Computed values

* ordered AuAlS0.5Se1.5 in C2: PBEsol elastic Debye temperature θD 170.2 K
* Ba1 Ca2 Zn1 in P4/mmm: PBEsol elastic Debye temperature θD 195.8 K
* Al1 Ru3 Ta1 in Cmcm: PBEsol elastic Debye temperature θD 422.5 K
* TcPd2PtO6 in Cmmm: PBEsol elastic Debye temperature θD 300.4 K
* CdMg4Se4Te in Imm2: PBEsol elastic Debye temperature θD 211.4 K
* Cs1 Li1 Mg1 Te2 in I-4m2: PBEsol elastic Debye temperature θD 177.0 K
* Al1 Co1 Mo1 Rh5 in Pmmm: PBEsol elastic Debye temperature θD 505.9 K
* Ca1 Cd1 I2 O2 Pb1 in Cm: MACE-MPA-0+D3(BJ) (machine-learned potential) elastic Debye temperature θD 183.4 K
* Ge1 Hf1 O7 Si1 Sn1 in P1: MACE-MPA-0 (machine-learned potential) elastic Debye temperature θD 428.8 K
* I2 In1 Rb1 in C2/c: PET-OMat-S (machine-learned potential) elastic Debye temperature θD 92.18 K
* Al1 Cu1 S1 Te1 in I212121: r2SCAN elastic Debye temperature θD 303.1 K
* Ba1 In1 Pt1 Zn1 in R3m: PBEsol elastic Debye temperature θD 168.3 K
* Cu1 Pd1 Sc1 Zn1 in F-43m: PBEsol elastic Debye temperature θD 267.9 K
* ordered Y2Sc0.5Al0.5N3 in C2/m: PET-OMat-S+D3(BJ) (machine-learned potential) elastic Debye temperature θD 633.0 K
* NbS in P-6m2: PBEsol elastic Debye temperature θD 532.0 K
* LiLuS2 in I41/amd: PBEsol elastic Debye temperature θD 352.4 K